Computed values

[HSE06 ΔSCF on r²SCAN+rVV10 geometries] non-crystalline Si₃N₄ functionalized with NH₂ at 4.3 groups/nm² and NH at 4.3 groups/nm², Cl atom (bonded to Hf; one of 4 alike) of intact adsorbed HfCl4, adsorption density 0.86 nm⁻² (remark: not checked against measurements; one small patch, and a learned potential made the glass; the surface is metastable, as it has a lower form): Cl 2p3/2 core-level shift with respect to Hf-bound Cl in gaseous HfCl₄ = -3.78 eV
[HSE06 hybrid DFT] zincblende AlP (F4̄3m, no. 216), Mo in an interstitial position: d_min(Mo–Al), q = +2 = 2.53 angstrom, d_min(Mo–Al), q = +1 = 2.50 angstrom, d_min(Mo–Al), q = 0 = 2.48 angstrom
[PBE0-D3(BJ)//ωB97X-D3(BJ)] the reactant complex of the gas-phase protolysis IrF6 + HN(CH3)2 → Ir(N(CH3)2)F5 + HF, quartet (remark: not checked against measurements; strong spin-orbit coupling is left out): enthalpy relative to the separated reactants at 298 K = -137.5 kJ mol⁻¹
[transition-state theory on optB88-vdW//r²SCAN+rVV10] amorphous HfO2 with 6.7 OH per nm², reaction [C4H9S]* + MoO2Cl2 → Cl* + [C4H9S]MoO2Cl at a full inhibitor layer of butanethiol (bound by BuSH + OH* → C4H9S* + H2O; 3.3 per nm²), 1.19 nm² cell, gas at 10 Pa (remark: not checked against measurements; from a constrained structure, not a true saddle; one patch of a glass that a learned potential made; the constraint may raise the top; the products lie above the transition state; with estimated vibrations): k_B T² d ln k/dT for the reaction from the adsorbed state at 400 °C = 0.59 eV, decadic logarithm of the rate coefficient in s⁻¹ for reaction out of the adsorbed state at 400 °C = 8.8, log10 γ (γ = reaction probability per collision) at 400 °C = -0.5
[RPBE//rev-vdW-DF2] the reaction BF2* → BF* + F* on Mo(110) (remark: not checked against measurements): reaction energy for separately adsorbed reactants and products = -0.43 eV
[PBEsol ΔSCF on r²SCAN+rVV10 geometries] amorphous SiO2 with 4.1 OH per nm², S atom (in a molecule with no bond to the surface; bonded to H and C; accepting an H bond from O) of intact adsorbed EtSH, coverage 0.69 per nm² (remark: its lab check passed, but had no case like this; one small patch, and a learned potential made the glass; the surface is metastable, as it has a lower form): S 2p3/2 core-electron binding energy (CEBE) from the adsorbate-free substrate's vacuum level on a scale anchored to one measured line = 169.09 eV
[r2SCAN meta-GGA] InGaZnO₄ in a low-density amorphous state at 4.75 g/cm³, Zn atom (bonded to 4 O; 1.94 Å from the defect) at an O vacancy (charge +2; the missing O was bonded to 2 In and 2 Zn; nearest metals Zn at 1.9 Å, Zn at 2.3 Å, In at 2.3 Å, In at 3.0 Å and Zn at 3.3 Å) (remark: such values missed their lab check; a learned potential made the glass; the structure isn't a minimum in HSE06; includes a lasting rearrangement of the glass): ⁶⁷Zn quadrupole coupling constant (C_Q) = 22.7 MHz, EFG asymmetry parameter η = 0.39
[ωB97M-V/SMD//B3LYP-D4] aqueous-phase reaction of SiH₂(NH₂)–NHSiH₃ (hydrogen-rich nitride or polysilazane cluster model) with HF plus H₃O⁺ that breaks the Si–N bond, explicit solvation by 3 extra waters, 1 molar etchant in preassociated form, associative channel (remark: this method missed its lab check; no saddle was found, so a constrained structure stands in for it): relative electronic energy of TS1 (Si–O bond forming, separated reactants = 0) = -67.6 kJ mol⁻¹, electronic energy of the fifth saddle point (breaking of the silicon–nitrogen bond) measured from the separated-reactant limit = -141.8 kJ mol⁻¹
[r²SCAN+rVV10] otherwise hydrogen-terminated Si(111) surface, reaction Si2H6(g) → Si2H5* + H* (dissociative adsorption) at two neighbouring top atoms (bare Si and bare Si), 1.15 nm² supercell: zero-point correction to E_ads before reaction = 0.01 eV, ZPE correction to the reaction energy, separated reactants → product = 0.05 eV
[transition-state theory on optB88-vdW//r²SCAN+rVV10 (no better than guessing on published processes)] bare Ru(0001) versus hydroxylated monoclinic ZrO₂(1̄11), with 4.5 bridging OH per nm², initial uptake of dicarbonyl(cyclopentadienyl)(ethyl)ruthenium with no inhibitor, precursor pressure of 10 Pa (remark: r2SCAN+rVV10 missed its lab check on sticking probabilities; first steps on ideal surfaces, not a film's selectivity; this approach missed its lab check on selectivity; uptake on Ru(0001) may be too high): decadic logarithm of the uptake rate ratio r(Ru(0001))/r(ZrO₂) at 150 °C = 11.4, decadic logarithm of the uptake rate ratio r(Ru(0001))/r(ZrO₂) at 250 °C = 9.3, decadic logarithm of the uptake rate ratio r(Ru(0001))/r(ZrO₂) at 350 °C = 7.9
[B3LYP-D4/C-PCM] fifth transition state in the aqueous cleavage of the Si-N bond of Si(NH2)F2-N(SiH3)2 (a cluster model of silicon nitride) by HF2⁻, 3 further explicit waters, etchant at 1 mol/L, associative path; at this point: 2 H transfers: silicon–nitrogen separation along the bond to the leaving group = 1.899 angstrom, unsigned wavenumber of the imaginary mode = 982 cm^-1
[r2SCAN meta-GGA] polar orthorhombic Hf₀.₅Zr₀.₅O₂ (space group 29) with cation-site Pb at 6.25% and compensating O vacancies on 3.12% of the O sublattice, unstressed, one Hf₁₅Zr₁₅Pb₂O₆₂ special quasi-random structure, single-domain, long axis labelled 1, positive 3 along the polarization relative to the fluorite parent phase (remark: not checked against measurements): elastic modulus C44 = 85 GPa, elastic modulus C55 = 78 GPa, elastic modulus C66 = 104 GPa